Simulation summary

With r²SCAN, we obtain for Ru at the coincidence interface of Ir(111) with TiN(001) (substituting on the most open Ir site, one solute atom per 1.02 nm², matched at 16:11 surface cells, rotated by 4.3°, TiN strained by 3.6% and 0.3%) (remark: not checked against measurements; an idealized interface, with no sites tried inside the TiN) a solute binding energy relative to a substitutional site in bulk Ir, negative if bound of 0.06 eV.
With GGA-PBEsol, we obtain for Ru at the coincidence interface of Ir(111) with Si-terminated 3C-SiC(111) (one solute atom per 0.77 nm², matched at 4:3 surface cells, rotated by 30°, SiC strained by 1.9% and 1.9%) (remark: not checked against measurements; an idealized interface, with no sites tried inside the SiC) a solute segregation energy to the lowest-energy site from a substitutional site in bulk Ir (negative if bound) of 0.00 eV.
Calculations on In at the Σ5 (310)[001] symmetric tilt grain boundary in fcc Ir (substituting for Ir 1.8 Å from the boundary plane, one solute atom per 0.94 nm²) with r²SCAN (remark: this method missed its lab check) yield a solute binding energy relative to a substitutional site in bulk Ir, negative if bound of -0.25 eV.
Calculations on Ru at the coincidence interface of Ir(111) with bcc Ta(110) (Ir-site substitution (most open site), one solute atom every 0.77 nm², 6:5 lattice match of surface cells, rotated 19.5°, Ta under 0.8% and -1.3% strain) with r²SCAN (remark: not checked against measurements; an idealized interface, with no sites tried inside the Ta) yield a solute binding energy relative to a substitutional site in bulk Ir, negative if bound of 0.27 eV.
Calculations on interfacial Si at coincident Ir(111)/Ti(0001) (replacing one Ir atom 1.2 Å from the interface, one solute per 1.02 nm², 16:13 commensurate surface cells, twist angle 13.9°, in-plane strains of 2.7% and 2.7% in Ti) with r²SCAN (remark: not checked against measurements; an idealized interface, with no sites tried inside the Ti; the interface's composition is only metastable; a lower structure may exist) yield a solute binding energy relative to a substitutional site in bulk Ir, negative if bound of -0.18 eV.
With RPBE+D4, we obtain for Ti solute at the Ir(111)∥BLG coincidence-lattice interface (one solute per 0.83 nm² of interface, 13:16 surface-cell match, rotation angle 13.9°, graphene under -0.5% and -0.5% in-plane strain) (remark: not checked against measurements; an idealized interface, with no sites tried inside the graphene) a solute segregation energy to the lowest-energy site from a substitutional site in bulk Ir (negative if bound) of -0.52 eV.
Calculations on Mn at the Ir(111)/TaN(0001) coincidence interface with Ta-terminated WC-type TaN (one impurity atom per 1.02 nm², near-coincidence match of 16:13 surface cells, in-plane rotation 13.9°, misfit accommodated by straining TaN 2.7% and 2.7%) with GGA-PBEsol (remark: not checked against measurements; an idealized interface, with no sites tried inside the TaN) yield a solute segregation energy to the lowest-energy site from a substitutional site in bulk Ir (negative if bound) of 0.06 eV.
With r²SCAN, we obtain for Co at the Ir(111)/α-quartz SiO2(0001) coincidence interface with O-terminated SiO2 (one impurity atom per 0.83 nm², near-coincidence match of 13:4 surface cells, in-plane rotation 13.9°, misfit accommodated by straining SiO2 -0.4% and -0.4%) (remark: not checked against measurements; an idealized interface, with no sites tried inside the SiO2; the partner has distorted) a solute segregation energy to the lowest-energy site from a substitutional site in bulk Ir (negative if bound) of -1.34 eV.